Simulation summary

HSE06 run on amorphous Ge29Si13Sb17Se41 (at.%) (remark: a learned potential made the glass) finished: calculated electronic band gap ignoring tail states = 1.72 eV
r²SCAN+D3 run on amorphous Si10As14Te76 (at.%) (remark: a learned potential made the glass) finished: calculated electronic band gap ignoring tail states = 1.04 eV
HSE06 run on amorphous Ge18As12Te46.9Se23.1 (remark: a learned potential made the glass) finished: calculated electronic band gap ignoring tail states = 1.61 eV
HSE06 run on amorphous Si16Ge5Te79 (remark: a learned potential made the glass) finished: calculated electronic band gap ignoring tail states = 1.48 eV
HSE06 run on amorphous Ge25Sb25Te26Se24 (at.%) (remark: a learned potential made the glass) finished: calculated electronic band gap ignoring tail states = 1.37 eV
HSE06 run on amorphous Ge18Si10As9Te51.7Se11.3 (at.%) (remark: a learned potential made the glass) finished: calculated electronic band gap ignoring tail states = 1.51 eV
HSE06 run on amorphous Ge15Sb7Se16.4S61.6 (at.%) (remark: a learned potential made the glass) finished: calculated electronic band gap ignoring tail states = 2.84 eV
HSE06 run on amorphous As47S53 (at.%) (remark: a learned potential made the glass) finished: calculated electronic band gap ignoring tail states = 2.50 eV
HSE06 run on amorphous Ge10Si7Sb10S73 (at.%) (remark: a learned potential made the glass) finished: calculated electronic band gap ignoring tail states = 2.89 eV
HSE06 run on amorphous As27Ge18Ga13Te34.4Se7.6 (remark: a learned potential made the glass) finished: calculated electronic band gap ignoring tail states = 1.53 eV
HSE06 run on amorphous Ge18Si15As16Te41.8Se9.2 (at.%) (remark: a learned potential made the glass) finished: calculated electronic band gap ignoring tail states = 1.57 eV
HSE06 run on amorphous Ge24As24Se41.6S10.4 (at.%) (remark: a learned potential made the glass) finished: calculated electronic band gap ignoring tail states = 2.12 eV
HSE06 run on amorphous Ge6As48Se46 (at.%) (remark: a learned potential made the glass) finished: calculated electronic band gap ignoring tail states = 2.10 eV
HSE06 run on amorphous As39Sb20Se41 (at.%) (remark: a learned potential made the glass) finished: calculated electronic band gap ignoring tail states = 1.80 eV
HSE06 run on amorphous Ge18As13Sb23Te37.7Se8.3 (at.%) (remark: a learned potential made the glass) finished: calculated electronic band gap ignoring tail states = 1.36 eV
HSE06 run on amorphous Ge30Sb22Te48 (at.%) (remark: a learned potential made the glass) finished: calculated electronic band gap ignoring tail states = 1.24 eV
HSE06 run on amorphous Ga11.5As39Se49.5 (at.%) (remark: a learned potential made the glass) finished: calculated electronic band gap ignoring tail states = 2.08 eV
HSE06 run on amorphous Ge18Sb11Te71 (remark: a learned potential made the glass) finished: calculated electronic band gap ignoring tail states = 1.21 eV
HSE06 run on amorphous Ge35Te42.9Se22.1 (at.%) (remark: a learned potential made the glass) finished: calculated electronic band gap ignoring tail states = 1.41 eV
HSE06 run on amorphous Ge31As27Se42 (at.%) (remark: a learned potential made the glass) finished: calculated electronic band gap ignoring tail states = 1.84 eV
HSE06 run on amorphous Ge19Se81 (remark: a learned potential made the glass) finished: calculated electronic band gap ignoring tail states = 2.35 eV
HSE06 run on amorphous As23Te50Se26.9 (remark: a learned potential made the glass) finished: calculated electronic band gap ignoring tail states = 1.51 eV
HSE06 run on amorphous As41Sb18Te27.5Se13.5 (remark: a learned potential made the glass) finished: calculated electronic band gap ignoring tail states = 1.41 eV
HSE06 run on amorphous Ge20Ga12Te68 (remark: a learned potential made the glass) finished: calculated electronic band gap ignoring tail states = 1.27 eV